formula  space group  system  functional  remark  result
Al8Si  I4/mmm  -  PBEsol  without LO-TO splitting  top zone-centre optical mode 293 cm-1
CN4Nb3Ta2  P3m1  with the lattice vectors of Ta2W3CN4  PBEsol  -  DOS within ~0.2 eV of EF 0.277 states/eV per atom
AsCu3Te4  I-42m  uniaxially strained by -2% along [100]  LDA  -  calculated band gap 0.00 eV
Al4HfIr5  P4/mmm  -  PBEsol  -  average volume per atom 14.1 Å³/atom
Ga2Li2SSe3  C2  -  SevenNet-0 (machine-learned potential)  -  shear sound speed (polycrystalline) 2.059 km/s; Debye temperature from elastic constants 239.7 K
O8SiSnZn4  F-43m  -  optB86b-vdW  -  electron band mass 0.24 mₑ
Al3GaO6  Pc  uniaxially strained by +2% along [010]  r2SCAN  -  a 4.839 Å; length of lattice vector b 5.078 Å; lattice parameter c 8.539 Å; crystal density 4.728 g cm⁻³; mean nearest-neighbor separation 1.880 Å; minimum distance from O to its nearest neighbors 1.866 Å
SSnTe  C2/m  -  rev-vdW-DF2  -  DOS within ~0.2 eV of EF 0.208 states/eV per atom